When the vacancy–Nb complex (VO–NbHf) in monoclinic HfO2 is calculated with r²SCAN, the energy of the lowest-lying structure found with net charge +3 and pair distance 3.57 Å, referenced to the closest pair is -0.02 eV, the energy of the lowest-lying structure found with net charge +3 and pair distance 3.73 Å, referenced to the closest pair is -0.05 eV, the energy of the lowest-lying structure found with net charge +3 and pair distance 3.92 Å, referenced to the closest pair is 0.02 eV, the energy of the lowest-lying structure found with net charge +3 and pair distance 4.28 Å, referenced to the closest pair is -0.09 eV, the energy of the lowest-lying structure found with net charge +3 and pair distance 4.52 Å, referenced to the closest pair is -0.07 eV and the energy of the lowest-lying structure found with net charge +3 and pair distance 4.77 Å, referenced to the closest pair is -0.07 eV.